First-principles data

formula	space group	functional	average volume per atom [Å³ per atom]
Y3ScAg6	Amm2	PET-MAD-S 1.6 (machine-learned potential)	21.6